Calculated properties

Q: What does hybrid DFT (HSE06) give for Cd4ZnHgSe5Te (Cm)?
A: The mean nearest-neighbour (NN) distance of zinc for a coordination number of 4 is 2.562 Å and the mean nearest-neighbour (NN) distance of mercury for a coordination number of 4 is 2.723 Å.

Q: What does hybrid DFT (HSE06) give for BeZnMg6S8 (Amm2)?
A: The mean nearest-neighbour (NN) distance of zinc for a coordination number of 4 is 2.343 Å.

Q: What does hybrid DFT (HSE06) give for MgZn3Ga2P2N8 (P1)?
A: The mean nearest-neighbour (NN) distance of zinc for a coordination number of 4 is 2.030 Å.

Task: estimate the DFT (r2SCAN) result for Cd4Mg3ZnS2Te6 (Cm).
Answer: mean nearest-neighbour (NN) distance of zinc for a coordination number of 4 2.667 Å and mean nearest-neighbour (NN) distance of magnesium for a coordination number of 4 2.700 Å

Q: What does hybrid DFT (HSE06) give for Zn3Hg4STe6 (Cm)?
A: The mean nearest-neighbour (NN) distance of zinc for a coordination number of 4 is 2.638 Å.

Task: estimate the hybrid DFT (HSE06) result for CuZnGaS3 (Cm).
Answer: mean nearest-neighbour (NN) distance of zinc for a coordination number of 4 2.357 Å

Q: What does DFT (r2SCAN) give for Cd4MgZn3S2Te6 (Cm)?
A: The mean nearest-neighbour (NN) distance of zinc for a coordination number of 4 is 2.631 Å and the mean nearest-neighbour (NN) distance of magnesium for a coordination number of 4 is 2.671 Å.

Q: What does DFT (r2SCAN) give for ordered Zn0.75Hg0.25Se (Cm)?
A: The mean nearest-neighbour (NN) distance of zinc for a coordination number of 4 is 2.473 Å and the mean nearest-neighbour (NN) distance of mercury for a coordination number of 4 is 2.631 Å.